Calculated properties

Au₂InGa₂ (space group P6₃/mmc), +1% strain applied along the [0001] axis / r2SCAN / mean atomic volume 20.2 Å^3/atom
AgHg₂InSe₂S₂ (space group Pc) / PET-OMat-S (machine-learned potential) / mean atomic volume 27.9 Å^3/atom
Ag₄CuAuV₂Te₈ (space group I-4m2) / PET-OMat-S (machine-learned potential) / mean atomic volume 32.3 Å^3/atom
Mg7Sn (space group Fm-3m), +2% biaxial strain in the (001) plane / PBEsol / mean atomic volume 22.9 Å^3/atom
MnCl₃ (manganese(III) chloride) (space group R-3) / rev-vdW-DF2 / mean atomic volume 22.4 Å^3/atom
Hg₃GeO₄ (space group P1) / rev-vdW-DF2 / mean atomic volume 17.9 Å^3/atom
MnCo₂Ge (space group Fm-3m), +2% (111) biaxial strain / HISS (remark: doubtful) / mean atomic volume 14.3 Å^3/atom
TiCo₆Si₅ (space group Cmmm), P = 6 GPa / r2SCAN (remark: doubtful) / mean atomic volume 10.6 Å^3/atom
Ir₃Pt₅ (space group P4/mmm) / SevenNet-l3i5 (machine-learned potential) / mean atomic volume 15.3 Å^3/atom
VMn₂Sn (space group P4/mmm) / PBEsol (remark: doubtful) / mean atomic volume 13.8 Å^3/atom
Pb5Mg2Se2Te5 (space group R3m) / PBEsol / mean atomic volume 29.7 Å^3/atom
CaTcF₆ (space group Fm-3m) / WC / mean atomic volume 17.8 Å^3/atom
SrLaO₄ (space group Cm) / r2SCAN / mean atomic volume 16.1 Å^3/atom
AuAlBrI₃ (space group P1) / vdW-DF2 (remark: doubtful: this method may have relaxed the cell to another structure than the given one) / mean atomic volume 42.9 Å^3/atom
In3GaTeSe2S (space group P1) / r²SCAN+D3(BJ) / mean atomic volume 29.3 Å^3/atom
InGaAl₈As₄P₆ (space group Pm) / r2SCAN / mean atomic volume 21.9 Å^3/atom